DFT results

YMoN3 [Ama2], +1.5% biaxial strain in the (010) plane by DFT (r2SCAN) → mean atomic volume 14.8 A^3/atom